Simulation summary

Calculations on La₂PdCuGe₂ (P-6m2, no. 187) (pressurized to 1.5 GPa) with r²SCAN yield a relative volume variation of -1.706 %. With r²SCAN, we obtain for HfS (I4₁md, no. 109) ((001)-plane biaxial strain: -3%) (remark: without LO-TO splitting) a highest phonon wavenumber at q = 0 (without LO–TO splitting) of 369 cm^-1. Calculations on AuCuBr₆ (R-3, no. 148) with rev-vdW-DF2 yield a lowest q = 0 optical phonon frequency ν_opt (minus sign if imaginary) of 41.86 cm^-1. With HSE, we obtain for ordered Mg₀.₈Zn₀.₂S (R3m, no. 160) an a of 3.968 Å, a lattice parameter c of 48.69 Å, a density of 2.422 g/cm3 and a mean NN distance of 2.418 Å. With r²SCAN, we obtain for ZrTiV₂N₂ (Pm, no. 6) a density of 6.136 g/cm3, a mean NN distance of 2.048 Å, an a of 4.755 Å, a unit cell dimension b of 2.951 Å, a lattice parameter c of 5.192 Å and a conventional unit cell angle β of 92.32 degrees. Calculations on BaCuAs (P-6m2) with HSE yield a computed bandgap of 0.64 eV. With r²SCAN, we obtain for Cd₂InAl₃O₈ (R-3m, no. 166) an average volume per atom of 11.2 A^3/atom. With RPA@r²SCAN, we obtain for NaO (P6₃/mmc, no. 194) an enthalpy of formation of -1.29 eV per atom. Measurements on Na2O2 (hexagonal, P-62m) find a formation enthalpy of -513.2 kJ/mol (298 K). Calculations on BaAu₂SiTe₃Se (P1, no. 1) (+0.8% [100] uniaxial strain) with MVS yield a computed bandgap of 1.01 eV. Calculations on Mg2ZrCu4Ge (P4/mmm) with r²SCAN+SOC yield a D(E) averaged from about 0.2 eV below to about 0.2 eV above EF of 0.361 states/eV per atom. With MS0, we obtain for CdGa₄Sb₄S (R3m, no. 160) a computed bandgap of 0.22 eV. With DFT-LDA, we obtain for IrAg₃ (Cmmm, no. 65) (fixed IrRh₃ cell) a D(E) averaged from about 0.2 eV below to about 0.2 eV above EF of 0.561 states/eV per atom and an average Fermi velocity of 5.120 10⁵ m/s. With GGA-PBEsol, we obtain for Ag₂CdSnS₂Se₂ (C2, no. 5) a bulk modulus B of 57 GPa. With r²SCAN, we obtain for PbGe₅Si₂ (P3m1, no. 156) (remark: without LO-TO splitting) a highest phonon wavenumber at q = 0 (without LO–TO splitting) of 462 cm^-1. With PET-MAD-S 1.6 (machine-learned potential), we obtain for PtPd2Al (Fmmm) an average volume per atom of 14.7 A^3/atom. With MACE-MPA-0+D3(BJ) (machine-learned potential), we obtain for MgIn₂SnAs₄ (I-42m, no. 121) (pressurized to 2 GPa) (remark: without LO-TO splitting) a highest phonon wavenumber at q = 0 (without LO–TO splitting) of 325 cm^-1.